Crystal & System & Theory & Remark & Molecular adsorption energy (negative if bound) [eV] \\
\hline
clean copper (111) surface & H2O adsorbed on a full inhibitor layer of HCOOH (bound by HCOOH → CHO2* + ½ H2; 6.7 per nm²), 1.48 nm² cell & optB88-vdW//r²SCAN+rVV10 & r2SCAN+rVV10 missed its lab check on layers' densities and losses; includes a rearrangement of the surface & -0.63 \\